Simulation summary

formula; case; functional; remark; result
fluorine-doped GeO₂ in the rutile (P42/mnm) structure (F on 2.08% of O sites, 1.5×10²¹ F atoms per cm³); neutral dopants on a regular lattice, r2SCAN cell of the dopant-free crystal; r²SCAN; the same calculation in HSE06 missed its lab check; spin-orbit-induced relative change in m*_opt of the undoped host at equivalent rigid-band electron doping 0.0 %
In2O3 (Ia-3) with Cl on 1.04% of the O sites (4.8×10²⁰ cm⁻³); periodic array of neutral dopants, at the undoped r2SCAN lattice; r²SCAN; the same calculation in HSE06 missed its lab check; spin-orbit-induced relative change in m*_opt of the undoped host at equivalent rigid-band electron doping 0.0 %
F-43m SiGe host with zinc incorporated at 1.56% of the germanium lattice positions (3.7×10²⁰ cm⁻³); ordered alloy host at its undoped r2SCAN lattice constants, with a periodic neutral impurity array; r²SCAN; the same calculation in HSE06 missed its lab check; SOC correction to m*_opt for the undoped host with rigid bands filled to the same hole density 8 %
F-43m AlAs host with zinc incorporated at 1.56% of the aluminum lattice positions (3.4×10²⁰ cm⁻³); neutral dopants on a regular lattice, r2SCAN cell of the dopant-free crystal; r²SCAN; the same calculation in HSE06 missed its lab check; SOC correction to m*_opt for the undoped host with rigid bands filled to the same hole density 24 %
anatase TiO₂ (I41/amd) containing 4.6×10²⁰ cm⁻³ substitutional F on O sites (0.781% site fraction); neutral dopants on a regular lattice, r2SCAN cell of the dopant-free crystal; r²SCAN; the same calculation in HSE06 missed its lab check; spin-orbit-induced relative change in m*_opt of the undoped host at equivalent rigid-band electron doping 0.0 %
Nb-doped 2H-MoTe₂ (P63/mmc) with 2% of Mo sites substituted (2.6×10²⁰ cm⁻³); periodically doped layered bulk, dopants neutral, r2SCAN+rVV10 cell kept as before doping; r2SCAN on r2SCAN+rVV10 geometries; the same calculation in HSE06 missed its lab check; SOC correction to m*_opt for the undoped host with rigid bands filled to the same hole density -10 %
Ia-3 In₂O₃ with 4.8×10²⁰ Hf atoms/cm³ occupying 1.56% of the In positions; ordered neutral dopants, site coordinated by 6 O, undoped-host r2SCAN lattice, point symmetry 2; r²SCAN; "the same calculation in HSE06 missed its lab check; another form is close in energy, and other methods may prefer it"; spin-orbit-induced relative change in m*_opt of the undoped host at equivalent rigid-band electron doping 0.0 %
F-43m InP host with manganese incorporated at 3.12% of the indium lattice positions (6.1×10²⁰ cm⁻³); charge-neutral periodic doping, cell fixed to the undoped r2SCAN+rVV10 lattice, dopant site symmetry -43m; r²SCAN; the same calculation in HSE06 missed its lab check; SOC correction to m*_opt for the undoped host with rigid bands filled to the same hole density 7 %
Br-doped 2H-MoSe₂ (P63/mmc) with 1% of Se sites substituted (3.2×10²⁰ cm⁻³); periodically doped layered bulk, dopants neutral, r2SCAN+rVV10 cell kept as before doping; r2SCAN on r2SCAN+rVV10 geometries; the same calculation in HSE06 missed its lab check; spin-orbit-induced relative change in m*_opt of the undoped host at equivalent rigid-band electron doping 0.0 %
MgZnO2 (Pmc21) with Al on 3.12% of the Mg sites (6.6×10²⁰ cm⁻³); ordered alloy, periodic array of neutral dopants, at the undoped r2SCAN lattice; r²SCAN; the same calculation in HSE06 missed its lab check; spin-orbit-induced relative change in m*_opt of the undoped host at equivalent rigid-band electron doping 0.0 %
MgZnO2 (Pmc21) with Sb on 3.12% of the Zn sites (6.6×10²⁰ cm⁻³); ordered alloy, periodic array of neutral dopants, at the undoped r2SCAN lattice, site symmetry m; r²SCAN; "the same calculation in HSE06 missed its lab check; another form is close in energy, and other methods may prefer it"; spin-orbit-induced relative change in m*_opt of the undoped host at equivalent rigid-band electron doping 0.0 %